PtTe5 (P-3m1)
functional: r²SCAN+rVV10
crystallographic density Dx: 8.07 g cm⁻³
E_hull (compound itself excluded from the hull): 58 meV per atom
cohesive energy per atom: 3.26 eV atom⁻¹
D(EF): 0.23 per eV per atom